crystal & symmetry & case & functional & remark & result \\
\hline
amorphous 1:1:2 indium-gallium-zinc oxide & - & O atom (bonded to 2 Ga and 1 Zn; 3.39 Å from the defect) at an O vacancy holding one H (charge +1; as H on metal; the missing O was bonded to 2 Ga and 1 Zn; nearest metals Ga at 1.8 Å, Zn at 2.2 Å, Ga at 2.9 Å, Zn at 3.1 Å and Zn at 3.2 Å) & LAK on r2SCAN geometries & such values missed their lab check; a learned potential made the glass; includes a lasting rearrangement of the glass & ¹⁷O quadrupole coupling C_Q (eQV_zz/h) 4.44 MHz \\
Si DB with three C nearest neighbours near the interface of SiO₂/4H-SiC, polar faces & - & 0.8 Å into the 4H-SiC from interface 1, the Si face, (0001), of 4H-SiC against SiO2, total charge 0, reaction: Si• + H2S → Si-SH + H & HISS & one path at one site in one model; more than one step, with one saddle converged; not checked against measurements & forward reaction barrier 1.70 eV; activation energy of the reverse reaction 0.11 eV \\
gaseous propionic acid (EtCOOH) & - & C atom (bonded to 2 H and 2 C), isolated molecule & CCSD(T) with a fixed core hole on r2SCAN+rVV10 geometries & - & EB(C 1s) − EB(C 1s of C bonded to 4 H in gas-phase CH₄) 0.55 eV \\
organosilicate glass (SiCOH) with CH3/Si = 1/3 (Si₃₀C₁₀O₅₅H₃₀ model) & - & reaction Si-O + HBr → Si-Br + H-O of one molecule with one Si-O bond, scissile bond of 1.65 Å chosen to give a low-energy transition structure, attacked Si center bearing 3 O and 1 C, departing O 2-fold coordinated by Si with a bond angle of 122° & transition-state theory on r2SCAN+rVV10 & not checked against measurements; the glass is a bond-switching model; rough, as the saddle's unstable mode wasn't resolved; no tunnelling or back reaction & log10 of the attempt frequency in s⁻¹ at 900 °C, including the zero-point energy factor 11.4 \\
tetragonal W₂N & I4₁/amd, #141 & free-standing [100] nanowire (d = 0.46 nm), 6 atoms per unit cell, composition W₄N₂ & DFT-r2SCAN & not checked against measurements; magnetic here, unlike the bulk, perhaps spuriously & energy per atom relative to the bulk crystal at 0 K 1.728 eV per atom; excess energy normalized by the nominal surface area at 0 K 2.65 J/m^2 \\
Y_Ni substitutional defect in amorphous Ni₆₀Nb₄₀ & - & arithmetic mean over sites & DFT-r2SCAN & not checked against measurements; a learned potential made the glass; only 2 sites gave a value & E_f of the substitutional defect relative to bulk Y and bulk Ni 1.97 eV \\
beta-Ga₂O₃ & C2/m, #12 & interstitial N atom, neutral charge state with 1 unpaired electron & DFT-HSE06 & - & on-site IFC of N (softest axis) 5.1 eV/Å²; middle eigenvalue of the on-site force-constant matrix of N 30.3 eV/Å²; largest eigenvalue of the on-site force-constant matrix of N 52.7 eV/Å² \\
reaction Ti(cyclo[CCHCHCHCH])(Cp)* → Ti(Cp)* + cyclo[CCHCHCHCH]* on Si/Ti-terminated C54-TiSi2(131) (axes a < b < c) & - & - & rev-vdW-DF2 & the saddle has no imaginary mode on a rigid slab & length of the breaking Ti-C bond in the transition state 3.05 Å; q_ads(TS), net Bader charge -0.44 e; zero-point energy contribution to the forward activation barrier 0.00 eV \\